DFT results

hybrid DFT (HSE06) run on GeSi5C6 (P31m) finished: calculated minimum direct band gap = 3.20 eV
hybrid DFT (HSE06) run on AgCsPo₃Th (#63) finished: calculated energy gap = 1.48 eV
DFT (r2SCAN) run on Al₂As₂Ir₃Pd₂RbZr₂(0001) surface (#194) finished: surface energy σ = 0.44 J/m2
DFT (r2SCAN) run on yttrium metaborate (#72) finished: D_calc = 3.69 g/cc, energy relative to the most stable decomposition products = 0 meV/atom, atomization energy per atom = 6.94 eV per atom
DFT (r2SCAN) run on AlZr3Si2S3 (Pmmn) finished: cell volume per atom = 17.5 Å3/atom
DFT (r2SCAN) run on C₁₄K₂Ni₃Te₄ (#175) finished: ΔHf = -0.19 eV per atom
r²SCAN+U run on O₆Si₂W (#15) finished: calculated energy gap = 1.92 eV
r²SCAN+rVV10 run on Al₇Na₂P₉Zn₂ (#44) finished: area-averaged γ of the equilibrium crystal shape (ECS) = 0.74 J/m2, Wulff area ratio A_{hkl}/A_total for the dominant form = 54 %, equilibrium crystal shape (ECS) flatness = 2.24